Simulation summary

At the MEAM (force field) level, PtNi₇ (Cmmm) shows a bulk modulus B of 196 GPa.
According to MACE-MPA-0 (machine-learned potential), Rh₃Ni (R3̄m) has a bulk modulus B of 257 GPa.
At the HSE06 level, La2AgSi (Fm-3m) shows a bulk modulus B of 61 GPa.
At the r2SCAN level, Cd₃SbBr₃ (Pm) (lattice parameters set to Cd₃SbI₃ values) shows a bulk modulus B of 13 GPa.
According to MACE-MPA-0 (machine-learned potential), BaYNaSe3 (Cmcm) has a bulk modulus B of 38 GPa.
At the PET-OMat-S (machine-learned potential) level, WPbO₄ (P2₁3) shows a bulk modulus B of 27 GPa. In experiments on WPbO4 (scheelite, I41/a), the bulk modulus is 64 GPa (298 K, isothermal, K' fixed at 4, high-pressure X-ray diffraction).
According to r2SCAN, In₂GaAl₂As₅ (I4̄m2) (lattice parameters set to In₂GaAl₂Sb₅ values) has a bulk modulus B of 17 GPa.
At the PBEsol level, Ca₂AgPt₃ (R3̄m) shows a bulk modulus B of 128 GPa.